First-principles data

La4N3F [Cmmm] | linear response in r²SCAN | λe-ph 0.49
Ba2YFe3O8 [P4/mmm] | Boltzmann equation in r²SCAN+U | wave-like tunneling fraction of the lattice thermal conductivity at 300 K from the Boltzmann transport equation with r2SCAN+U 10.91 % | average frequency-normalised phonon broadening at 300 K from r2SCAN+U Boltzmann transport calculations 3.24 %
Sc2SbTe [P6_3/mmc] | Ziman's formula (on r²SCAN's electron-phonon coupling, with PBEsol's spin-orbit correction) | phonon-limited TCR at 300 K (r2SCAN, including any SOC correction) 0.367 % per K
SrIrSi3 [I4mm] | DFT-r2SCAN | ΔHf -0.65 eV per atom
ilmenite-type lithium metaarsenate | DFT-HSE06 | electronic dielectric constant 3.19 | frequency of the softest optical mode at the Brillouin-zone center 209 1/cm | highest Γ-point phonon frequency including LO–TO splitting 801 1/cm
Rh2Pd3 [R-3m] | DFT-r2SCAN (remark: the magnetic order is undecided) | largest atom-resolved magnetic moment 0.15 μB | saturation magnetisation μ_0M_s 0.10 T | unsigned degree of spin polarisation at EF 6 % | lowest energy among non-FM spin configurations, referenced to FM 0.0 meV per magnetic atom
α-quartz-type gallium orthoarsenate [P3_121] | r²SCANh, of the electrons alone, at long wavelengths | linear birefringence 0.024 | optical refractive index 1.673
CaPt6P2 [Pa-3] | DFT-r2SCAN | energy width of the hyperbolic regime 0.00 eV | C* value in CIELAB colour space 5 | lightness L* 76 | CIE a* 4 | b* component in CIE L*a*b* color space 3 | minimum plasma frequency over polarization directions 1.95 eV